Calculated properties

Task: estimate the r²SCAN molecular dynamics result for a recoiling Sb atom in Sb2Te3 (tetradymite structure, bonded to 6 Te, 140-atom cell at 0 K, at r2SCAN+rVV10's lattice, kicked along [-1 0.39 0.61 0.14], 19° from pointing at a bonded neighbour, on a line that passes 1.0 Å from the Te atom 2.8 Å ahead, one trajectory after a recoil of 20.6 eV).
Answer: residual Sb vacancy count 0.00, residual Te vacancy count 0.00, number of surviving interstitials, off-site atoms and antisites 2, number of same-species replacements 0.00 and final displacement of the primary knock-on atom 3.1 Å